crystal  space group  case  method  remark  result
LN-type O3SnZn  -  -  PBEsol  doubtful  density 6.827 g/cc; mean nearest-neighbor separation 2.007 Å; d_min(Sn–any atom) 2.050 Å
AlAs3In5N3  Cm  uniaxially strained by +0.75% along [010]  PBE  -  V/N 20.8 Å³ per atom